At the rVV10 level, the (001) surface of tetragonal Sc4CSn2 [I4/mmm, tetragonal] (22.2 Å thick film) shows a work function of 3.82 eV.